Computed values

When a pair made of phosphorus on the indium site and an indium vacancy in InP (charge -1, atom: In with 4 P at 2.52 to 2.60 Å, 4.0 Å from the defect) is calculated with PBEsol ΔSCF on r²SCAN geometries (remark: such values missed their lab check, which had only other elements; one k-point can split like atoms by about 0.3 eV), the In 3d XPS chemical shift relative to the defect-free host is -0.50 eV. We ran DFT-r2SCAN on a freestanding nanowire (growth direction [100], diameter 1.15 nm) of cubic PtAl₂ [Fm3̄m] (wire stoichiometry Al₂₄Pt₁₂, 36 atoms in the 1D unit cell, temperature 300 K, axial current flow) (remark: not checked against measurements; partly reconstructed from the ideal cut) and found that its ballistic conductance for a Fermi level shift of -0.2 eV is 5.60 G₀, its ballistic conductance for a Fermi level shift of -0.1 eV is 5.53 G₀, its ballistic conductance for a Fermi level shift of +0.1 eV is 5.41 G₀ and its ballistic conductance for a Fermi level shift of +0.2 eV is 5.51 G₀. We ran LAK ΔSCF on r²SCAN geometries on an O atom (neighbours Ga at 1.83 Å (which has 5 O), Ga at 1.85 Å (5 O), In at 2.35 Å (7 O)) in a-In–Ga–Zn–O with cation ratio In:Ga:Zn = 1:4:1 (quenched structure 5, no defects) (remark: not checked against measurements; a learned potential made the glass) and found that its O 1s chemical shift in binding energy, referenced to the average of all O sites in the defect-free film is -0.75 eV. We ran DFT-r2SCAN on the N_O defect in a-In-Ga-O (In/Ga = 1/5) (for E_F at the conduction band minimum and ½N₂ and ½O₂ reservoirs, at the oxygen site formerly bound to gallium at 1.86 and 1.89 Å and indium at 2.08 Å) (remark: a learned potential made the glass; not checked against measurements, and a related check on crystals missed; one site in one model; includes a lasting rearrangement of the glass) and found that its E_form, charge state +1 is 6.34 eV. We ran G0W0@ωB97X-D3(BJ)//ωB97X-D3(BJ) on gaseous RhCp(C2H4)2 (name: (cyclopentadienyl)bis(ethylene)rhodium) (remark: not checked against measurements) and found that its BE of occupied level 13 (levels counted from the highest, degeneracies grouped) is 13.9 eV, its BE of occupied level 14 (levels counted from the highest, degeneracies grouped) is 14.3 eV, its BE of occupied level 15 (levels counted from the highest, degeneracies grouped) is 14.3 eV, its BE of occupied level 16 (levels counted from the highest, degeneracies grouped) is 14.9 eV, its BE of occupied level 17 (levels counted from the highest, degeneracies grouped) is 16.0 eV and its BE of occupied level 18 (levels counted from the highest, degeneracies grouped) is 17.6 eV. We ran harmonic transition-state theory on RPBE//rev-vdW-DF2 on the reaction Rh(acac)(cod)* → Rh(acac)* + cod* on Rh(211) (acac: acetylacetonate, cod: 1,5-cyclooctadiene) (remark: the barrier may be too low, as DFT didn't follow the whole path; the barrier may be far too high, as the path may not begin at the reactant's lowest pose; DFT didn't follow the whole path) and found that its log10 k_f(200 °C) in s⁻¹ is 9.7, its log10 k_f(300 °C) in s⁻¹ is 10.4, its log10 k_f(400 °C) in s⁻¹ is 10.9, its log10(k_rev/s⁻¹) at 300 °C, per site at unit coverages is 1.9 and its log10 of the reaction probability per incident gas molecule at 300 °C is -6.8. When cadmium diffusion by exchange with a vacancy in tetragonal NbAl₃ [I4/mmm] (substitutional on the Al site, paired with V_Al) is calculated with RPBE on r²SCAN geometries (remark: not checked against measurements), the impurity–vacancy binding energy (positive if attractive) is -0.05 eV. We ran r²SCAN on HSE06 geometries on a substitutional vanadium impurity at the titanium site in tetragonal SrTiO₃ [I4/mcm] (charge 0, spin 1/2, about C1 symmetry, nucleus: O with 2 Ti at 1.90 to 2.00 Å and 2 Sr at 2.69 to 2.72 Å, 4.29 Å from the atom with the most spin, mean of 2 alike) (remark: some of the distortion may be the host's own; in a test radical the isotropic part was over 25% off the all-electron value) and found that its Fermi contact hyperfine coupling a_iso of ¹⁷O is -0.35 MHz and its anisotropic ¹⁷O hyperfine coupling constant b (A∥ = a + 2b) is -0.58 MHz. When initially bare Cu2O(111), after adsorbing 0.8 HBr per nm² (1.24 nm² cell) is calculated with r²SCAN+rVV10 (remark: a rebuilt layer, which a real surface needn't reach; its electronic state is in doubt), the ΔV_vac relative to the unmodified surface, referenced to the bulk-like potential in the slab interior is -0.08 eV. We ran RPBE//rev-vdW-DF2 on dissociation of adsorbed cyclo[CCHCH₂CH₂CHCHCH₂CH] into cyclo[CCH₂CH₂CHCCHCH₂CH]* and H* on Pt(111) and found that its E_TS − E_IS, with the adsorbed reactant as initial state is 0.68 eV. When a pair made of a substitutional calcium impurity at the zirconium site and an oxygen vacancy in m-ZrO₂ (lowest formation energy configuration for each q) is calculated with DFT-HSE06 (remark: not checked against measurements), the P_min (q = -2, E_F at VBM), lowest principal value of the elastic dipole tensor P_ij (P > 0 for expansion) is 3.0 eV, the P_2 (principal elastic dipole components ordered P_1 ≤ P_2 ≤ P_3, positive = expansive), q = -2, E_F = E_VBM is 6.3 eV and the P_1 in the -2 charge state for E_F = E_v (elastic dipole principal values ordered P_1 ≥ P_2 ≥ P_3, positive for dilatation of the crystal) is 13.6 eV. We ran r²SCAN+rVV10//rev-vdW-DF2 on the reaction IrCl(CO)3* → Ir(CO)3* + Cl* on Si-terminated IrSi(011) (axes b < a < c) precovered with 7.6 Cl per nm² (1.57 nm² cell) (remark: the same calculation in rev-vdW-DF2 missed its lab check on clean surfaces' barriers; the barrier may be far too high, as the path may not begin at the reactant's lowest pose; the layer rearranges into a higher form than its reference, and a lower one may exist) and found that its apparent activation barrier, referenced to the gas-phase reactant is -0.15 eV. We ran r²SCAN with semicore states on a Zn atom (bonded to 4 O at 1.92 to 2.04 Å) in a-In–Ga–Zn–O with cation ratio In:Ga:Zn = 2:1:3 (quenched structure 7, no defects) (remark: such values missed their lab check; a learned potential made the glass) and found that its zinc-67 quadrupolar coupling C_Q is 20.0 MHz. When a Ge vacancy near the interface of SiO2 on Si0.5Ge0.5(001) strained to Si (2.0 Å into the Si0.5Ge0.5 from interface 2, at a site bonded to 1 Ge + 3 Si) is calculated with DFT-HSE06 (remark: one site in one model; the defect moves or rebonds away from this site; this method missed its lab check), the isotropic hyperfine coupling constant A_iso of the 73Ge nucleus with the most spin density, charge state +1 is -79.2 MHz. We ran DFT-r2SCAN on a free-standing 2.1 nm diameter [100] nanowire of PtAl [P213] (116 atoms per repeat, as Al58Pt58) (remark: not checked against measurements) and found that its formation energy per atom relative to the parent bulk crystal at 0 K is 0.312 eV/atom and its (E − E_bulk)/A at 0 K (A the nominal surface area) is 1.81 J m⁻². We ran binary-encounter-Bethe (BEB) theory on G0W0 levels//ωB97X-D3(BJ) on gaseous TaF3Cl (name: chlorotrifluorotantalum) (remark: not checked against measurements) and found that its Maxwell-averaged electron ionisation rate coefficient ⟨σv⟩ at T_e = 2 eV is 1.8e-16 m³/s, its Maxwell-averaged electron ionisation rate coefficient ⟨σv⟩ at T_e = 3 eV is 1.5e-15 m³/s, its Maxwell-averaged electron ionisation rate coefficient ⟨σv⟩ at T_e = 5 eV is 1e-14 m³/s and its Maxwell-averaged electron ionisation rate coefficient ⟨σv⟩ at T_e = 10 eV is 6.1e-14 m³/s. When the band of the bend of OH bonded to Hf (one mode per cell) at the reacting site before the step O-H* + Si(nPr)Cl3 → O-Si(nPr)Cl2* + HCl on hydroxylated monoclinic HfO₂(1̄11) slab carrying 2.3 bridging and 2.3 terminal OH groups per square nanometer (cell area 1.3 nm²) is calculated with rev-vdW-DF2 (remark: not checked against measurements), the infrared intensity per cell for polarization perpendicular to the surface is 21 km/mol. We ran ωB97M-V/SMD//B3LYP-D4 with no outer waters and a literature proton hydration energy on the loss of H⁺ and H₂O from [Ce(C₂H₄O₂)(OH)(H₂O)₇]³⁺ in aqueous solution, giving [Ce(C₂H₃O₂)(OH)(H₂O)₆]²⁺ (ligand, in any protonation state: acetate) (remark: this method missed its lab check; the method's mean absolute error on like measurements is 4.1 log units) and found that its pK_a at 25 °C is -8.7 and its standard Gibbs free energy of reaction at 25 °C is -49.9 kJ/mol. We ran G0W0@ωB97X-D3(BJ)//ωB97X-D3(BJ) on gaseous NiCl2(SMe2) (name: dichloro(dimethyl sulfide)nickel) (remark: not checked against measurements) and found that its BE of occupied level 31 (levels counted from the highest, degeneracies grouped) is 23.9 eV and its BE of occupied level 32 (levels counted from the highest, degeneracies grouped) is 26.4 eV. We ran harmonic transition-state theory on optB88-vdW//rev-vdW-DF2 on Ir(CH₂CHCH)(ads) → Ir(ads) + CH₂CHCH(ads) on IrAl(110), mixed Al/Ir termination, Al(CH₃) precoverage 5.9 nm⁻² (surface cell area 1.02 nm²) (remark: the same calculation in rev-vdW-DF2 missed its lab check on clean surfaces' barriers; the layer rearranges into a higher form than its reference, and a lower one may exist; an adsorbed state may be short-lived; the saddle is mainly another motion than the bond's breaking) and found that its log10 k_f(200 °C) in s⁻¹ is -5.7, its log10 k_f(300 °C) in s⁻¹ is -2.3 and its log10 k_f(400 °C) in s⁻¹ is 0.1. We ran DFT-HSE06 on a Si atom (bonded to 4 O at 1.58 to 1.96 Å; 2.5 Å from the defect's centre; 2.8 Å into the amorphous SiO2 from the interface) at an O vacancy (charge +2; 5.1 Å into the amorphous SiO2 from the interface) in a stack of Si₃N₄ capped with SiO₂ (remark: one small model of the interface) and found that its q_IAO(Si) in the ground state is 1.85 e. When Au on Si's site next to interstitial Cr in diamond cubic Si [Fd-3m] (charge -1, spin 2, about Cs symmetry, nucleus: Si with 4 Si at 2.36 Å, 6.08 Å from the atom with the most spin, mean of 2 alike) is calculated with r²SCAN on HSE06 geometries (remark: sensitive to the k-mesh), the Voronoi spin population of the atom is -0.020 electrons. We ran r²SCAN+rVV10 on a free-standing La₂O₃ (0001) thin film of 4 cation layers (hexagonal, P-3m1) ((2×2) cell, 1 groups of 3 O, each group replaced by 2 N, on each face per 53 Å² cell, indexed on a 3.9 × 3.9 × 6.1 Å cell) (remark: not checked against measurements) and found that its surface energy per unit area (mean of both faces, relative to the crystal and free NH3 and H2O at 0 K) is 3.21 J m⁻², its energy relative to the bulk hexagonal (P-3m1) phase and free NH3 and H2O at 0 K is 1335.9 meV per cation, its ΔE_rxn for the bare film reacting with NH₃ to release H₂O, per 3 O exchanged for 2 N (negative = exothermic) is 7.441 eV, its unsigned vacuum potential jump ΔV_vac between opposite faces is 0.00 eV and its change in ionization potential relative to the bare film (from the bulk VBM, averaged over both surfaces) is -0.29 eV. When Cr on Al's site in wurtzite AlN [P63mc] (neutral, 3 unpaired electrons) is calculated with DFT-HSE06 (remark: from a small supercell, whose images affect the defect strongly; the force constants are rough), the Cr self-force constant along the softest principal axis is 17.0 eV/Å², the on-site force constant of Cr along the intermediate principal axis is 18.0 eV/Å² and the on-site spring constant k_max of chromium in the direction of greatest stiffness is 22.3 eV/Å².